- CaC2-III in C2/m: r²SCAN ratio of bulk modulus to shear modulus 3.86, longitudinal elastic wave velocity (v_l) 6.02 km s⁻¹, shear-wave speed c_s 2.64 km s⁻¹, mean sound velocity v_m 2.98 km s⁻¹, θ_D 351 K, κ_min 0.98 W/m·K
- KRhAs2O7 in P-1, no. 2: r²SCAN electron effective mass at 8° from the b axis 0.70 m_e, effective mass of electrons at an angle of 20° to the normal of the ab plane 3.2 m_e, conduction-band effective mass at 22° from the a axis 14 m_e
- C16H16ClNO2S2 in Pc, no. 7: r2SCAN+rVV10 effective hole mass parallel to b 11 m_e, hole effective mass along the a axis 27 m_e, hole effective mass m_h* normal to the (001) plane 38 m_e
- La2Au6Zn in P-3m1: r²SCAN La 5d orbital occupancy per atom 2.2, E_F-referenced center of mass of the occupied La 5d partial DOS -3.15 eV, La 4f orbital occupancy per atom 0.2, E_F-referenced center of mass of the occupied La 4f partial DOS -2.63 eV, Au 5d orbital occupancy per atom 9.7, E_F-referenced center of mass of the occupied Au 5d partial DOS -4.60 eV
- Rb2Ni(SO4)2·6H2O in P21/c: HSE06 calculated VBM–CBM gap 6.34 eV
- LaNi4Al in Cmmm, no. 65: r²SCAN atomic volume 14.6 A^3/atom
- Sc5Ir6In in Immm, no. 71: r²SCAN Im ε_inter at ħω = 0.5 eV 130, Im ε_inter at ħω = 0.75 eV 102, Im ε_inter at ħω = 1 eV 55, Im ε_inter at ħω = 1.25 eV 38, Im ε_inter at ħω = 1.5 eV 27, Im ε_inter at ħω = 2 eV 15
- ZrPtAl in Pnma: r²SCAN abs(C_Q) for Al 4.33 MHz, highest nuclear quadrupole resonance frequency of aluminum 1.25 MHz
- TbPdSb2 in P4/nmm, no. 129: r²SCAN (remark: metallic, and in good metals electrons carry most of the heat) Wiedemann–Franz electronic thermal conductivity at 300 K 17 W/m·K, ratio of bulk modulus to shear modulus 2.44, longitudinal elastic wave velocity (v_l) 3.59 km s⁻¹, shear-wave speed c_s 1.85 km s⁻¹, mean sound velocity v_m 2.07 km s⁻¹, θ_D 215 K, κ_min 0.49 W/m·K
- TaWTe4 in Pmn21, no. 31: r2SCAN+rVV10 plasma energy 2.38 eV, r.m.s. Fermi speed 3.92 ×10⁵ m/s, resistivity–mean free path product (ρλ) 36.1 ×10⁻¹⁶ Ω m², smallest principal plasma frequency 1.29 eV, maximum plasma frequency 3.34 eV, ρλ product along the best axis 20.4 ×10⁻¹⁶ Ω m²
- Li6ZnI8 in Fm-3m, no. 225: r2SCAN shifted to the HSE06 gap with spin–orbit coupling direct-transition absorption onset at α = 10 × 10⁴ cm⁻¹ 4.58 eV, coefficient of direct absorption for 589 nm light 0.00 per μm, ideal solar cell efficiency for a 0.5 μm thick absorber with direct absorption only 4.8 %
- sillenite-type Bi12TiO20: r2SCAN shifted to the HSE06 gap long-wavelength index of refraction 2.33, electronic contribution to the dielectric constant 5.44, index of refraction at 589 nm 2.43, Abbe coefficient 19, direct-transition absorption onset at α = 1 × 10⁴ cm⁻¹ 3.95 eV, calculated optical absorption onset relative to E_g 0.43 eV [observed: refractive index = 2.65 (sillenite, single crystal, at 514 nm, 298 K)]